{"compound": "amorphous-phase Ga2O3", "system": "Ga atom (bonded to 4 O; 3.89 Å from the defect) at interstitial H (charge -1; as a hydroxyl; nearest metals Ga at 2.4 Å, Ga at 2.6 Å, Ga at 2.8 Å, Ga at 2.8 Å and Ga at 2.9 Å)", "method": "HSE06 on r2SCAN geometries", "remark": "such values missed their lab check; a learned potential made the glass; metals trap two of the electrons", "C_Q (e²qQ/h) of ⁷¹Ga [MHz]": -21.3}
{"compound": "a-InGaO (In:Ga = 2:1)", "system": "Ga atom (bonded to 5 O at 1.85 to 2.03 Å), defect-free, quenched sample 6", "method": "LAK on r2SCAN geometries", "remark": "such values missed their lab check; a learned potential made the glass", "C_Q (e²qQ/h) of ⁷¹Ga [MHz]": 10.1}
{"compound": "a-InGaO (In:Ga = 1:5)", "system": "Ga atom (with a share of the trapped electrons; neighbours O at 1.93, 1.94 and 2.00 Å; nearest metal Ga at 2.41 Å; 2.58 Å from the defect) at interstitial H (charge -1; as a hydroxyl; nearest metals Ga at 2.3 Å, Ga at 2.5 Å, Ga at 2.6 Å, Ga at 2.7 Å and Ga at 2.9 Å)", "method": "HSE06 on r2SCAN geometries", "remark": "such values missed their lab check; a learned potential made the glass; metals trap two of the electrons, and in HSE06 such forms are almost never as stable as charge +1; includes a lasting rearrangement of the glass", "C_Q (e²qQ/h) of ⁷¹Ga [MHz]": -28.8, "quadrupolar asymmetry": 0.28}
{"compound": "a-GaZnO (Ga:Zn = 2:1)", "system": "Ga atom (bonded to 4 O at 1.83 to 1.90 Å), defect-free, quenched sample 3", "method": "r2SCAN with semicore states", "remark": "such values missed their lab check; a learned potential made the glass", "C_Q (e²qQ/h) of ⁷¹Ga [MHz]": -13.7}
{"compound": "amorphous phase of In-Ga-Zn-O with 2:3:1 cation stoichiometry", "system": "Ga atom (bonded to 5 O; to 4 O without the defect; 2.54 Å from the defect) at interstitial H (charge -1; as a hydroxyl; nearest metals Ga at 2.5 Å, In at 2.6 Å, In at 2.7 Å, In at 3.0 Å and In at 3.2 Å)", "method": "r²SCAN", "remark": "such values missed their lab check; a learned potential made the glass; it may ionize in a larger cell; metals trap two of the electrons, and in HSE06 such forms are almost never as stable as charge +1", "C_Q (e²qQ/h) of ⁷¹Ga [MHz]": 23.9, "quadrupolar asymmetry": 0.49}
{"compound": "a-InGaO (In:Ga = 1:2)", "system": "Ga atom (bonded to 5 O; 3.91 Å from the defect) at an O vacancy (charge 0; the missing O was bonded to 1 In and 2 Ga; nearest metals In at 1.6 Å, Ga at 1.7 Å, Ga at 2.4 Å, Ga at 3.2 Å and Ga at 3.7 Å)", "method": "r²SCAN", "remark": "such values missed their lab check; a learned potential made the glass", "C_Q (e²qQ/h) of ⁷¹Ga [MHz]": 16.8, "quadrupolar asymmetry": 0.54}
{"compound": "a-GaZnO (Ga:Zn = 5:1)", "system": "Ga atom (bonded to 4 O; 3.22 Å from the defect) at an O vacancy (charge 0; the missing O was bonded to 3 Ga; nearest metals Ga at 1.3 Å, Ga at 1.4 Å, Ga at 3.0 Å, Ga at 3.2 Å and Ga at 3.5 Å)", "method": "HSE06 on r2SCAN geometries", "remark": "such values missed their lab check; a learned potential made the glass; includes a lasting rearrangement of the glass", "C_Q (e²qQ/h) of ⁷¹Ga [MHz]": 13.5}
{"compound": "a-InGaO (In:Ga = 1:1)", "system": "Ga atom (bonded to 4 O; 3.51 Å from the defect) at an O vacancy with one H 2.4 Å away (charge -1; as H on metal; the missing O was bonded to 1 In and 2 Ga; the metals nearest to the vacant site are Ga at 1.3 Å, In at 1.9 Å, Ga at 2.2 Å, Ga at 3.6 Å and In at 3.6 Å)", "method": "r²SCAN", "remark": "such values missed their lab check; a learned potential made the glass; metals trap two of the electrons, and in HSE06 such forms are almost never as stable as charge +1", "C_Q (e²qQ/h) of ⁷¹Ga [MHz]": 33.0, "quadrupolar asymmetry": 0.28}
{"compound": "amorphous phase of In-Ga-Zn-O with 4:1:1 cation stoichiometry", "system": "Ga atom (bonded to 5 O; 3.79 Å from the defect) at an O vacancy with one H 3.5 Å away (charge -1; as H on metal; the missing O was bonded to 2 In and 1 Ga; the metals nearest to the vacant site are In at 1.7 Å, In at 1.8 Å, In at 2.1 Å, In at 3.0 Å and In at 3.6 Å)", "method": "HSE06 on r2SCAN geometries", "remark": "such values missed their lab check; a learned potential made the glass; it may ionize in a larger cell; metals trap two of the electrons, and in HSE06 such forms are almost never as stable as charge +1", "C_Q (e²qQ/h) of ⁷¹Ga [MHz]": -6.8}
{"compound": "amorphous In-Ga-Zn oxide (In:Ga:Zn = 2:1:3)", "system": "Ga atom (bonded to 5 O; 3.78 Å from the defect) at interstitial H (charge +1; as a hydroxyl; nearest metals Ga at 2.4 Å, Zn at 2.6 Å, Zn at 2.7 Å, In at 2.7 Å and Ga at 3.0 Å)", "method": "LAK on r2SCAN geometries", "remark": "such values missed their lab check; a learned potential made the glass", "C_Q (e²qQ/h) of ⁷¹Ga [MHz]": 9.3}
{"compound": "amorphous phase of In-Ga-Zn-O with 3:2:1 cation stoichiometry", "system": "Ga atom (bonded to 4 O; 3.85 Å from the defect) at interstitial H (charge -1; as H on metal; nearest metals In at 1.8 Å, In at 1.9 Å, In at 2.7 Å, In at 3.0 Å and Zn at 3.2 Å)", "method": "r²SCAN", "remark": "such values missed their lab check; a learned potential made the glass; usually not the lowest form at this charge", "C_Q (e²qQ/h) of ⁷¹Ga [MHz]": 12.4, "quadrupolar asymmetry": 0.30}
{"compound": "amorphous phase of In-Ga-Zn-O with 1:3:6 cation stoichiometry", "system": "Ga atom (bonded to 5 O; 3.73 Å from the defect) at an O vacancy with one H 4.0 Å away (charge -1; as H on metal; the missing O was bonded to 2 Ga and 2 Zn; the metals nearest to the vacant site are Ga at 1.3 Å, Zn at 1.8 Å, Zn at 2.0 Å, Zn at 3.1 Å and Ga at 3.6 Å)", "method": "HSE06 on r2SCAN geometries", "remark": "such values missed their lab check; a learned potential made the glass; metals trap two of the electrons, and in HSE06 such forms are almost never as stable as charge +1; includes a lasting rearrangement of the glass", "C_Q (e²qQ/h) of ⁷¹Ga [MHz]": 8.6}
{"compound": "a-GaZnO (Ga:Zn = 1:1)", "system": "Ga atom (bonded to 4 O at 1.83 to 1.88 Å) (the lower in coupling of 2 such), defect-free, quenched sample 8", "method": "r2SCAN with semicore states", "remark": "such values missed their lab check; a learned potential made the glass", "C_Q (e²qQ/h) of ⁷¹Ga [MHz]": -8.7}
{"compound": "amorphous phase of In-Ga-Zn-O with 1:4:1 cation stoichiometry", "system": "Ga atom (bonded to 4 O; 3.58 Å from the defect) at an O vacancy holding one H (charge +1; as H on metal; the missing O was bonded to 3 Ga; nearest metals Ga at 1.7 Å, Ga at 1.9 Å, Ga at 2.4 Å, Ga at 3.6 Å and Ga at 3.8 Å)", "method": "LAK on r2SCAN geometries", "remark": "such values missed their lab check; a learned potential made the glass", "C_Q (e²qQ/h) of ⁷¹Ga [MHz]": -22.7}
{"compound": "a-InGaO (In:Ga = 3:1)", "system": "Ga atom (bonded to 6 O; 3.49 Å from the defect) at an O vacancy (charge 0; the missing O was bonded to 4 In; nearest metals In at 1.7 Å, In at 2.3 Å, In at 2.6 Å, In at 2.7 Å and Ga at 2.9 Å)", "method": "r²SCAN", "remark": "such values missed their lab check; a learned potential made the glass; it may ionize in a larger cell", "C_Q (e²qQ/h) of ⁷¹Ga [MHz]": 20.5, "quadrupolar asymmetry": 0.24}